| Formula | Symmetry | lab value | Method | Isotropic modulus of rigidity [GPa] | Young's modulus (isotropic average) [GPa] | Isotropic Poisson's ratio | Elastic tensor component C11 [GPa] | Elastic tensor component C12 [GPa] | Elastic tensor component C13 [GPa] |
|---|---|---|---|---|---|---|---|---|---|
| antifluorite Be2C | - | Young's modulus = 310 GPa (fibre or wire, along its axis), Poisson's ratio = 0.1 | r²SCAN+D4 | 247 | 532 | 0.0766 | 612 | 7.8 | 7.8 |
| B2 NiTi | Pm-3m | Young's modulus = 83 GPa (austenite, approximate), Poisson's ratio = 0.33 (austenite), C11 = 180 GPa (B2), C12 = 150 GPa (B2); NiTi (phase not stated): shear modulus = 27 GPa (parent (austenite) phase) | PBE | 29.9 | 84.6 | 0.412 | 180 | 151 | 151 |